Computed values

| crystal | space group | system | method | m_e* [m_0] |
|---|---|---|---|---|
| ordered Ga0.5Al1.5O3 | Cm, #8 | +1.5% biaxial strain in the (001) plane, other dimensions held | PBEsol | 0.34 |
| YAlN2 | R3m, #160 | - | PBE | 0.24 |
| ordered Mg0.25Zn0.75O | Amm2, #38 | +1% uniaxial strain along [100] | PBEsol | 0.21 |
| Si3GeN4SeO | P1, #1 | +1.5% biaxial strain in the (100) plane | PBE+D3(BJ) | 0.46 |